When the gas-phase dissociative ionization e⁻ + SiCl2(NMe3) → SiCl2⁺ + NMe3 + 2 e⁻ is calculated with B2GP-PLYP-D3(BJ)//ωB97X-D3(BJ) (remark: not checked against measurements), the minimum energy thermochemically required for the reaction at 0 K is 10.72 eV.
When a silicon–germanium defect pair (SiN–GeSi) in beta-silicon nitride [No. 176] (charge +3, Cs symmetry) is calculated with PBEsol at r²SCAN's lattice, the defect bond length d_Si-N (shortest) is 1.671 Å.
We ran PBEsol on rocksalt GaN co-doped with 2.08% Mg on the cation sublattice and 2.08% O on the anion sublattice (stress-free, one quasi-random Ga47MgN47O cell) (remark: the same calculation in r2SCAN+rVV10 missed its lab check) and found that its relative energy with respect to the wurtzite phase is 822.0 meV per formula unit.
We ran scalar-relativistic Hartree-Fock on an isolated neutral Cd–Ir atom pair (lowest electronic state found, spin-unrestricted) (remark: unlike r2SCAN's) and found that its number of excess majority-spin electrons at a distance of 0.45 Å is 3, its number of excess majority-spin electrons at a distance of 1.8 Å is 3 and its number of excess majority-spin electrons at a distance of 2 Å is 3.
When La-doped layered hexagonal GaN (8.33% of cation sites, layers held flat) (clamped to the wurtzite phase's (0001) plane at -1% biaxial strain, one quasi-random Ga44La4N48 cell) is calculated with r2SCAN (remark: not checked against measurements), the lattice parameter a is 3.224 Å and the c-axis length is 5.720 Å.
We ran r²SCAN ΔSCF on an In atom (with a share of the trapped electrons; neighbours O at 2.07, 2.15, 2.25 and 2.35 Å; nearest metal In at 2.80 Å; 2.66 Å from the defect) at interstitial H (charge -1; as a hydroxyl; nearest metals Ga at 2.4 Å, Ga at 2.5 Å, Zn at 2.5 Å, Ga at 2.6 Å and In at 2.7 Å) in a-InGaZnO4 (cooling rate 3 K/ps) (remark: not checked against measurements; a learned potential made the glass; metals trap two of the electrons, and in HSE06 such forms are almost never as stable as charge +1; includes a lasting rearrangement of the glass; without the cell's charged background, about 0.2 eV higher per unit of positive charge) and found that its E_B(In 3d) − ⟨E_B(In 3d, defect-free film)⟩ is -0.34 eV.
When an ordered monolayer of the carboxylic acid C13H23F3O2 (R-COOH → RCOO* + ½ H2, R = 12,12,12-trifluorododecyl) on clean copper (111) surface (4.55 molecules per nm², 1 per cell) is calculated with rev-vdW-DF2 (remark: this kind of calculation missed its lab check), the ML thickness (top atom of uncoated substrate to top atom of film, leaving out H) is 15.9 Å.
We ran r2SCAN on defect complex of an oxygen vacancy and an added chlorine atom near the a-SiO2/a-InGaZnO4 heterointerface (model 2) (2.3 Å into the amorphous InGaZnO4 from interface 1) (remark: one site in one model; the defect moves or rebonds away from this site; an unsure charge correction; a lower structure may be missing; not checked against measurements) and found that its energy gain on capture of a free Cl atom (positive if bound), Fermi level at the a-InGaZnO4 valence band maximum is 0.42 eV, its E_b(Cl) at E_F = midgap of a-InGaZnO4 (vs. free Cl atom, E_b > 0 means bound) is 1.17 eV and its energy required to remove the Cl atom to a free atom, with the Fermi level at the CBM of amorphous InGaZnO4 is 1.93 eV.
We ran RPBE on a pseudomorphic Ag overlayer on Re(0001) (remark: the same calculation in r2SCAN+rVV10 missed its lab check on wetting) and found that its formation energy per atom of monolayer 1 relative to the unstrained bulk metal (negative = wetting) is -0.21 eV, its per-atom energy of added monolayer 2 with the unstrained bulk metal as zero is 0.05 eV, its per-atom energy of added monolayer 3 with the unstrained bulk metal as zero is 0.06 eV, its γ(1 ML/substrate) − γ(bare substrate), with μ_metal = E_bulk is -0.49 J/m², its first-layer binding energy per atom with respect to isolated gas-phase atoms (positive if bound) is 2.22 eV and its energy per atom to bury the first monolayer beneath the top substrate layer is 1.67 eV.
We ran HSE06 on Au on C's site in 4H-SiC [P63mc] (on the 2b site with 4 Si neighbours at a mean 1.88 Å, with the pure elements as reservoirs) (remark: not checked against measurements) and found that its ΔH_f (E_F = E_VBM + E_g/2) is 6.97 eV, its energetically most favorable charge state, Fermi level halfway between VBM and CBM is 2 e, its energy of formation for net charge +3 with the electron chemical potential at the VBM is 2.75 eV, its energy of formation for net charge +2 with the electron chemical potential at the VBM is 3.83 eV, its energy of formation for net charge +1 with the electron chemical potential at the VBM is 5.40 eV and its energy of formation for net charge 0 with the electron chemical potential at the VBM is 7.67 eV.
We ran ωB97M-V//ωB97X-D3(BJ) on OH⁺ formation by elimination of neutral SnH2 from gas-phase SnH2(OH)⁺ (remark: not checked against measurements) and found that its 0 K dissociation energy is 8.24 eV.
When electron ionization of gaseous Ge(SH)3 with neutral loss of Ge(SH)2 to leave SH⁺ and 2 free electrons is calculated with r²SCAN-D4//ωB97X-D3(BJ) (remark: not checked against measurements), the minimum energy thermochemically required for the reaction at 0 K is 11.82 eV.
When Ru at the Σ11 STGB (boundary plane (113), tilt axis [1-10]) in fcc Ir (substituting for Ir, 2.72 solute atoms per nm²) is calculated with LAK + Landauer transport (remark: the same calculation in r2SCAN missed its lab check on pure metals' clean boundaries; the solute hardly binds there; the solute's site lies off the boundary plane; may not be converged), the segregation-induced change in GB specific resistance is 0.014 fΩ m², the area-specific resistance is 0.312 fΩ m², the 1 − T̄ (T̄ = mean electron transmission probability) is 38.5 % and the area-normalised Landauer conductance, G/A is 1.233 ×10¹⁵ S/m².
We ran optB88-vdW//rev-vdW-DF2 on CH3CCH adsorbed on Si-terminated IrSi(011) (axes b < a < c) (remark: the same calculation in rev-vdW-DF2 missed its lab check on binding energies) and found that its G_ads (harmonic), 10 Pa, 200 °C is -0.61 eV, its G_ads (harmonic), 10 Pa, 300 °C is -0.33 eV and its G_ads (harmonic), 10 Pa, 400 °C is -0.06 eV.
We ran r²SCAN+rVV10 on hafnium-doped wurtzite AlN (6.25% of the cation sites) with 2.08% compensating cation vacancies ((0001) film at +2% biaxial strain, one quasi-random Al44Hf3N48 cell) (remark: not checked against measurements) and found that its longitudinal acoustic velocity along c (open circuit) is 9.17 km/s.
We ran ωB97M-V//ωB97X-D3(BJ) on gaseous CH3C(O)CHCO (remark: not checked against measurements) and found that its adiabatic electron affinity E_ea is 0.68 eV.
When a vacancy–phosphorus defect pair (VN–PN) in wurtzite gallium nitride (in its lowest form at each charge) is calculated with HSE06 (remark: not checked against measurements), the (0/−1) CTL above the VBM is 2.88 eV, the linear pressure coefficient of ε(0/-1) − E_VBM is 4 meV/GPa and the rate of change with pressure of E_C − E_T for the (0/-1) level is 34 meV/GPa.
When an isolated 0.75 nm thick (110) slab of cobalt disilicide [No. 225] (4 atomic layers) is calculated with RPBE on rescaled r²SCAN geometries (remark: not checked against measurements), the energy per atom relative to the bulk crystal at 0 K is 0.328 eV/atom and the excess energy per unit nominal surface area at 0 K is 1.54 J/m².
We ran HSE06 ΔSCF on r²SCAN+rVV10 geometries on a surface O atom (bonded to Al, and to W of the adsorbate; 0.5 Å above the adsorbate-free surface's top heavy atom) beside the adsorbed product of the step O-H* + WF6 → O-WF5* + HF on hydroxylated α-Al2O3(0001) (15.3 bridging OH/nm²) (coverage 0.73 per nm²) (remark: its lab check passed, but had no case like this; the product may have lower forms) and found that its binding energy E_b of the oxygen 1s level with respect to the vacuum level of the surface without adsorbates (calibrated to one measured line) is 535.77 eV and its ΔBE(O 1s) vs. the substrate peak is 1.62 eV.
When tetragonal (P42/nmc) HfO2 with Si on 6.25% of the cation sites (clamped to the polar phase's (001) plane at -1% biaxial strain, in its own lowest orientation, one quasi-random Hf30Si2O64 cell) is calculated with r2SCAN (remark: the same calculation in r2SCAN+rVV10 missed its lab check; the tetragonal cell is distorted, and is tetragonal only on average), the direction-averaged clamped-strain static permittivity is 30.1, the out-of-plane static permittivity at fixed strain, fourfold axis in plane is 33.0, the lowest principal static dielectric constant at constant strain is 18.9, the intermediate principal static dielectric constant (strain-clamped) is 31.9 and the largest principal static ε_r at constant strain is 39.4.
When a Mo atom (bonded to 6 C) of intact adsorbed Mo(CO)6 on hydroxylated monoclinic HfO2(-111), with 2.3 terminal OH and 2.3 bridging OH per nm² (coverage 0.76 per nm²) is calculated with r²SCAN ΔSCF on r²SCAN+rVV10 geometries (remark: its lab check passed, but had no case like this; its calibration, in a metal, may not carry over; a bond of the surface opens; less sure for a transition metal in a compound), the binding energy E_b of the molybdenum 3d5/2 level with respect to the vacuum level of the surface without adsorbates (calibrated to one measured line) is 233.25 eV.
We ran RPBE on intergranular diffusion of carbon along the Σ3(112)[1-10] symmetrical tilt boundary of bcc molybdenum (remark: the same calculation in r2SCAN missed its lab check) and found that its interstitial C migration energy along [1-10] is 1.88 eV and its interstitial C migration energy along [11-1] is 2.09 eV.
When a germanium substitutional on nitrogen (GeN) in wurtzite aluminum nitride [No. 186] (charge 0, spin 1/2, about C1 symmetry, nucleus: N with 4 Al at 1.88 to 1.91 Å, 3.14 Å from the atom with the most spin, mean of 2 alike) is calculated with DD-PBE0 on HSE06 geometries, the ¹⁴N isotropic hyperfine coupling constant is 13.1 MHz, the ¹⁴N dipolar HFCC A_dip (A∥ = A_iso + 2A_dip) is 3.70 MHz, the quadrupolar coupling constant C_Q for nitrogen-14 is 0.31 MHz and the site spin magnetisation (Voronoi-cell integration) is 0.071 electrons.
When the reaction Hf(NMe2)* + F* + Ga(NMe2)3(g) → Hf(NMe2)2* + GaF(NMe2)2(g) at a top Hf atom (originally bonded to 6 F) on HfF4(100) surface (1.52 nm² cell) is calculated with rev-vdW-DF2//r²SCAN+rVV10 (remark: not checked against measurements; a state may be metastable), the reaction energy of ligand uptake is 0.31 eV.
We ran ωB97M-V/SMD//B3LYP-D4 on the aqueous cleavage of the Si-Ge bond of Si(OH)3-GeH3 (a cluster model of SiGe) by water (3 further explicit waters, in pure water, associative path) (remark: this method missed its lab check) and found that its G_rel of the reactant complex (RC) at 25 °C, with the infinitely separated reactants set to zero is 15.9 kJ mol⁻¹, its G(first intermediate, adduct) − G(separated reactants) at 25 °C is 54.6 kJ mol⁻¹, its free energy of the second transition state (Si–Ge bond breaking and hydrogen transfer) with respect to the isolated reactants at 25 °C is 79.6 kJ mol⁻¹, its free energy of intermediate 2, with the bond cleaved and a new group on the centre, relative to the isolated reactants at 25 °C is 50.7 kJ mol⁻¹ and its G(product complex) − G(separated reactants) at 25 °C is -83.2 kJ mol⁻¹.
When an O atom (neighbours Ga at 1.86 Å (which has 4 O), Zn at 1.93 Å (4 O), Zn at 1.98 Å (4 O), Zn at 2.27 Å (4 O); 2.73 Å from the defect) at an O vacancy (charge 0; the missing O was bonded to 1 Ga and 2 Zn; nearest metals Ga at 1.5 Å, Zn at 1.6 Å, Zn at 1.7 Å, Zn at 3.2 Å and Ga at 3.3 Å) in amorphous In-Ga-Zn oxide (In:Ga:Zn = 1:1:2) is calculated with LAK ΔSCF on r²SCAN geometries (remark: not checked against measurements; a learned potential made the glass), the E_B(O 1s) − ⟨E_B(O 1s, defect-free film)⟩ is 0.13 eV.
We ran r²SCAN+rVV10 on the etch step (*Si)GeBr3 + Br(g) → *Si• + GeBr4(g) (Br• breaking the last Ge-Si back bond, from the Ge side) on Si(111), with one H on each top Si atom (1.15 nm² cell) (remark: this method missed its lab check on barriers; a barrierless path may exist; semilocal DFT tends to lower or remove radicals' barriers; the saddle covers only a later part of the step) and found that its E_a from the adsorbed state is 0.26 eV and its largest cumulative energy rise from any state to a later one on the reaction and desorption pathway is 0.37 eV.
We ran CCSD(T)//ωB97X-D3(BJ) on the gas-phase ion-pair formation e⁻ + AlH2(NHtBu) → AlH(NHtBu)⁺ + H⁻ + e⁻ (remark: not checked against measurements) and found that its minimum energy thermochemically required for the reaction at 0 K is 9.14 eV.
When H2O adsorbed on a full inhibitor layer of bis(dimethylamino)dimethylsilane (bound by SiMe2(NMe2)2 + H* → SiC4H12N* + C2H7N; 2.0 per nm²) on a-TiO2 with a surface OH coverage of 4.1 per nm² (1.46 nm² cell) is calculated with optB88-vdW//r²SCAN+rVV10 (remark: r2SCAN+rVV10 missed its lab check on layers' densities and losses; one patch of a glass that a learned potential made), the adsorption energy for molecular (undissociated) adsorption, negative if favourable is -0.67 eV.
When an N atom (in C6H14N; bonded to 2 C, and to Ru of the surface) of the adsorbed product of the step SiH3(NiPr2) → SiH3* + NiPr2* on bare Ru(0001) (coverage 0.99 per nm²) is calculated with r²SCAN on r²SCAN+rVV10 geometries (remark: the product may have lower forms), the ground-state q_Bader(N) is -1.05 e, the final-state partial charge on N from Bader analysis, including the charge of the core hole is -1.11 e and the adsorbate's uptake of Bader electrons in response to core ionisation (overstates the charge transfer) is 0.76.
We ran PBE0-D3(BJ)//ωB97X-D3(BJ) on the gas-phase dissociative ionization e⁻ + GaMe2(StBu) → GaMe2 + StBu⁺ (rearranged) + 2 e⁻ (remark: not checked against measurements) and found that its minimum energy thermochemically required for the reaction at 0 K is 9.85 eV.
We ran scalar-relativistic PBE0 on an isolated neutral Hg–Pb atom pair (lowest electronic state found, head-on collision, by centre-of-mass energy) (remark: not checked against measurements; lacks spin-orbit coupling, which matters here) and found that its minimum approach distance at an energy of 1 eV is 2.291 Å, its minimum approach distance at an energy of 3 eV is 2.116 Å, its minimum approach distance at an energy of 10 eV is 1.869 Å, its minimum approach distance at an energy of 30 eV is 1.618 Å and its minimum approach distance at an energy of 100 eV is 1.336 Å.